Calculated properties

We ran hybrid DFT (HSE06) on platinum on a lattice site in germanium (Ge) (at the measured lattice, charge +1, spin 1/2, about C3v symmetry, nucleus: Ge with 4 Ge at 2.45 Å, 7.97 Å from the atom with the most spin, mean of 3 alike) (remark: sensitive to the k-mesh; rough, as it's sensitive to the k-mesh; the isotropic part lacks core polarization) and found that its ⁷³Ge Fermi contact hyperfine interaction is -7.51 MHz and its anisotropic ⁷³Ge hyperfine coupling constant b (A∥ = a + 2b) is -0.56 MHz.